DFT results

1. La3Cu2 [I4/mmm], (101) surface, 10.7 Å film: DFT-PBEsol computed band gap 0.00 eV
2. SrLi2Na2P2 [R-3m]: DFT-HSE06 lattice constant a 4.437 Å, lattice constant c 25.57 Å, density 2.393 g/cm³, mean distance to the nearest neighbour 2.762 Å, shortest distance between two atoms 2.563 Å
3. Zn2HgSSe2 [P3m1], neutral Hg on the Zn site (HgZn) (next to 3 S and 1 Se), 24-atom supercell, referenced to the pure elements: r²SCAN+SOC formation energy 1.17 eV
4. RbSbS2 [P-1], (001)-oriented surface, thickness t = 11.5 Å: DFT-PBEsol surface energy 0.17 J/m²
5. Ga2Cu3Mg [P63/mmc]: r²SCAN+rVV10 (remark: doubtful: it includes the strain energy of another functional's geometry) formation energy -0.12 eV per atom
6. Al2Ga3InN6 [C2]: PET-OMAD-S (machine-learned potential) (remark: without LO-TO splitting) highest zone-center phonon 699 cm⁻¹
7. Al2PAs [Pca21], (100) surface, 13.6 Å film: DFT-HSE06 computed band gap 1.91 eV
8. LaYGa2Al2 [P-3m1], (11-20) surface, 4.3 Å film: DFT-r2SCAN work function 3.48 eV
9. Nb2Se3, isolated sheet: DFT-r2SCAN density of states within about 0.4 eV of the Fermi level 0.384 states/eV per atom
10. TiBr2 [C2/m], neutral missing Br atom (VBr) (site 2 of 2), 36-site supercell, μ_Ti at the Ti-rich limit: rVV10 formation energy 1.45 eV
11. Zn3MgS3Se [P3m1], (11-20)-oriented surface, thickness t = 7.8 Å: DFT-r2SCAN surface energy 0.49 J/m²
12. Ni9MgGe2 [P4/mmm], neutral missing Ni atom (VNi) (site 1 of 4), 48-atom supercell, referenced to the pure elements: DFT-r2SCAN formation energy 1.41 eV
13. Zn4Cd2Mg2AsTe7 [P1], two solute atoms near each other: r²SCAN+D3(BJ) (remark: doubtful: it includes the strain energy of another functional's geometry) interaction energy of the pair (negative for attraction) -0.008 eV
14. Pt2Sc3 [P-3m1]: DFT-HSE06 computed band gap 0.00 eV
15. ZnPt2Fe [P4/mmm], (110)-oriented surface, thickness t = 9.8 Å: DFT-r2SCAN work function 4.84 eV
16. LaBaSi2 [Cmcm]: DFT-PBEsol density of states within about 0.4 eV of the Fermi level 0.667 states/eV per atom